Simulation summary

At the r²SCAN level, wurtzite ZnO doped with 16.7% Mg on the cation sites ((0001) film, +1% epitaxial strain, one Zn40Mg8O48 SQS supercell, single-domain state) (remark: not checked against measurements) shows an elastic constant C11 of 205 GPa, an elastic constant C12 of 119 GPa, an elastic constant C13 of 106 GPa, an elastic constant C33 of 188 GPa and an elastic constant C44 of 43 GPa.